Calculated properties

We ran DFT (r2SCAN) on YNiGa (space group Pnma, no. 62) and found that its crystallographic density D<sub>x</sub> is 6.75 g/cc, its ΔE vs. competing phases is -27 meV atom⁻¹, its cohesive energy (E<sub>coh</sub>) is 4.53 eV atom⁻¹ and its total density of states (TDOS) at E<sub>F</sub> is 0.60 per eV per atom. When Na<sub>6</sub>As<sub>2</sub>S<sub>7</sub> (space group R3, no. 146) is calculated with DFT (r2SCAN), the electronic dielectric constant is 4.06, the lowest Γ-point optical vibrational wavenumber is 63 cm⁻¹, the ω<sub>max</sub>(Γ) with LO–TO splitting is 442 cm⁻¹ and the average polar-mode frequency ⟨ω⟩ is 99 cm⁻¹. When YTeCl (space group P4/nmm, no. 129) (gap: HSE06, wavelength: 589, thickness: 500) is calculated with r2SCAN with independent particles and HSE06's gap, the spread of the absorption onset energy E<sub>onset</sub> between polarisations is 0.45 eV, the abs. coeff. (589 nm) is 2.87 per μm, the maximum theoretical power conversion efficiency (PCE) of a solar absorber layer 500 nm thick is 24.5 % and the ion-clamped dielectric constant within the independent-particle approximation (IPA) is 8.09. When Pb2Fe(CN)6 (space group P-3) is calculated with hybrid DFT (HSE06), the calculated bandgap energy is 4.75 eV. When Lu<sub>2</sub>OBrCl<sub>5</sub> (space group Cm, no. 8) is calculated with r2SCAN+D4, the crystallographic density D<sub>x</sub> is 4.23 g/cc. We ran derived from perturbation theory for the dielectric response (r2SCAN) on ZrS3 (space group P21/m) and found that its largest principal refractive index is 2.88 and its maximum principal value of the zirconium Born effective charge tensor is 5.68 e. We ran Boltzmann equation in PET-MAD, on a structure that the potential relaxed and DFT didn't on spinel MgSc<sub>2</sub>Se<sub>4</sub> (space group Fd-3m, no. 227) (temperature: 300, grain: 50) and found that its MLIP-BTE fraction of phonon thermal conductivity arising from intermode tunneling at 300 K is 3 %, its relative weight of the four-phonon channel in the scattering of phonons that carry heat, from MLIP-based Boltzmann transport at 300 K is 6 %, its Λ<sub>50</sub> at 300 K (phonon BTE, MLIP) is 90.3 nm and its average lattice thermal conductivity at 300 K for a grain size of 50 nm (BTE, machine-learning potential) is 3.09 W/(m·K). When Ti<sub>5</sub>Te<sub>4</sub> (space group I4/m, no. 87) is calculated with r2SCAN+rVV10, the net spin moment is 0.00 Bohr magnetons per atom. We ran DD-r2SCANH with spin-orbit coupling on LiYZnN2 (space group P3m1) and found that its calculated bandgap energy is 3.22 eV. We ran DFT (r2SCAN) on TbHgPb (space group Cmmm, no. 65) and found that its crystallographic density D<sub>x</sub> is 11.91 g/cc and its total density of states (TDOS) at E<sub>F</sub> is 0.494 per eV per atom. When BiI2Br (space group C2/m) is calculated with r2SCAN+D4, the net spin moment is 0.00 Bohr magnetons per atom. We ran DFT (PBEsol) on Th4C3P (space group Pm-3m) and found that its ω<sub>log</sub> is 20.5 meV, its clean-limit London penetration depth is 79 nm, its ξ<sub>0</sub> (clean limit) is 70 nm, its superconducting gap anisotropy on the Fermi surface is 69 % and its electron–phonon coupling constant times mean square phonon energy is 463 meV². When Cs<sub>2</sub>Y<sub>2</sub>W<sub>3</sub>O<sub>13</sub> (space group C2/c, no. 15) is calculated with r2SCAN, of the electrons alone, at long wavelengths, the real part of the refractive index is 1.667 and the birefringence is 0.081. We ran anisotropic Eliashberg theory in PBEsol on TaNb6Bi (space group Pm-3) and found that its anisotropic Eliashberg T<sub>c</sub> is 0.4 K. We ran DFT (PBE) on Hf3CdC (space group Pm-3m) and found that its net spin moment is 0.00 Bohr magnetons per atom. When 3C-SiC (space group F-43m, no. 216) is calculated with DFT-LDA, the 58.4 nm reflectivity calculated with time-dependent DFT is 37.5 %, the 30.4 nm reflectivity calculated with time-dependent DFT is 0.69 %, the absorption length at 58.4 nm (TDDFT) is 11.8 nm and the absorption length at 30.4 nm (TDDFT) is 53.9 nm. We ran DFT (r2SCAN) on LaNi<sub>3</sub>Pt<sub>2</sub> (space group Cmmm, no. 65) and found that its calculated bandgap energy is 0.00 eV. We ran DFT (r2SCAN) on ScAl2O3N (space group R3m) and found that its static dielectric constant is 13.7. We ran G₀W₀@r2SCAN on NaZnP (space group P4/nmm, no. 129) and found that its lowest direct QP gap from one-shot GW starting from r2SCAN is 1.98 eV and its r2SCAN-based G0W0 direct–fundamental gap difference is 0.00 eV. When Zr<sub>5</sub>Sn<sub>3</sub>Si (space group P6<sub>3</sub>/mcm, no. 193) is calculated with DFT (r2SCAN), the crystallographic density D<sub>x</sub> is 7.28 g/cc, the ΔE vs. competing phases is -49 meV atom⁻¹, the cohesive energy (E<sub>coh</sub>) is 5.54 eV atom⁻¹ and the total density of states (TDOS) at E<sub>F</sub> is 0.52 per eV per atom. When ullmannite-type IrSbSe (space group P2<sub>1</sub>3, no. 198) is calculated with r2SCAN+rVV10, the cell volume per atom is 19.9 Å3/atom. We ran DFT (r2SCAN) on CuHg (space group Pm-3m, no. 221) and found that its cell volume per atom is 16.2 Å3/atom. When SrNi<sub>2</sub>Si<sub>2</sub> (space group I4/mmm, no. 139) is calculated with DFT (PBEsol), the room-temperature resistivity is 22.4 micro-ohm cm. When SbF3 (Ama2) is measured, the density is 4.43 g/cm³ (calculated from X-ray cell) and the cohesive energy is 3.66 eV per atom (heats of formation). We ran DFT (r2SCAN) on SbF<sub>3</sub> (space group Aea2, no. 41) and found that its crystallographic density D<sub>x</sub> is 4.54 g/cc, its ΔE vs. competing phases is -78 meV atom⁻¹ and its cohesive energy (E<sub>coh</sub>) is 3.77 eV atom⁻¹.